Computed values

spin-polarised G₀W₀@r²SCAN+U gives ferberite (FeWO$_{4}$) (P2/c) (start: r²SCAN+U) an energy separation from the CBM up to the lowest empty d state in one-shot GW on r2SCAN+U of 0.00 eV.